According to DFT-r2SCAN, La2Fe2Al in P4/mbm has a magnetic moment of 0.80 μB/atom. At the r²SCAN+rVV10 level, Rb2UPuSe4 in P2/m shows a magnetic moment of 1.00 μB/atom.